[TASK] oxygen vacancy near the a-Y₂O₃/a-SiO₂ interface, 0.7 Å deep in the a-Y₂O₃ layer measured from interface 1, bonded to 1 Si and 3 Y (remark: one site in one model; shallow levels aren't counted; a nearby site is lower; a lower state of another sort isn't counted; a lower structure may be missing): stable charge state at the a-Y₂O₃ VBM = 2 e, stable charge state at the CBM of amorphous Y₂O₃ = 0.00 e